Ca6Zn2O in P21/c, monoclinic by r2SCAN => E_form -0.77 eV atom⁻¹